BEEF-vdW gives substitutional Si on the C site (site 1 of 3) in MoTi4C5 (R-3m, #166) (substituted fraction x = 1/20) (remark: doubtful: it includes the strain energy of another functional's geometry) a substitution energy of 3.34 eV. HSE06 gives substitutional Nb on the Zr site in RhZr4Ge (I422, #97) (substituted fraction x = 1/16) a substitution energy of 0.55 eV. BEEF-vdW gives substitutional Ge on the P site (site 2 of 2) in La4P3Sb (Pmmm, #47) (substituted fraction x = 1/12) (remark: doubtful: it includes the strain energy of another functional's geometry) a substitution energy of 2.08 eV. MS0 gives substitutional Ca on the Ti site in 1T-titanium(IV) sulfide (P-3m1, #164) (substituted fraction x = 1/9) (remark: doubtful: it includes the strain energy of another functional's geometry) a substitution energy of 2.57 eV.